Simulation summary

NbW3S4Se4 (space group P-6m2, no. 187), neutral W on the Se site (site 2 of 2), 36-atom cell by r2SCAN+rVV10 => avg. 1NN radial relaxation around the defect (+ outward, − inward) -0.326 Å, largest displacement of a host atom 0.403 Å
Cs3Li2Br5 (space group Imm2), neutral Br vacancy (14-fold site), 30-atom cell by HSE => avg. 1NN radial relaxation around the defect (+ outward, − inward) 0.013 Å, largest displacement of a host atom 0.049 Å